DFT results

Within r2SCAN+rVV10, an Al atom (bonded to 3 C, and to O of the surface) of intact adsorbed Al(iBu)3 on (101) surface of α-cristobalite SiO₂ with a single-silanol density of 4.9 nm⁻² (coverage 0.61 per nm²) is found to have a shortest Al–C bond length of 1.98 Å, a length of the longest aluminum–carbon bond of 2.01 Å, a distance from adsorbate Al to the bonded surface O atom of 1.97 Å and a vertical position with respect to the top non-H surface atom prior to adsorption of 1.8 Å. An Al atom (bonded to 2 C and Cl, and to O of the surface) of intact adsorbed AlMe2Cl on hydroxylated α-Al₂O₃ (0001) facet with bridge-bonded OH at a surface concentration of 15.3/nm² (coverage 0.73 per nm²) was studied in r2SCAN+rVV10, where its shortest Al–C bond length equals 1.97 Å, its length of the longest aluminum–carbon bond equals 1.98 Å, its bond distance R(Al–Cl) equals 2.23 Å, its distance from adsorbate Al to the bonded surface O atom equals 1.90 Å and its vertical position with respect to the top non-H surface atom prior to adsorption equals 2.0 Å.